* CuUKSe3 in Cmcm: MACE-MPA-0 (machine-learned potential) volume 27.4 Å³ per atom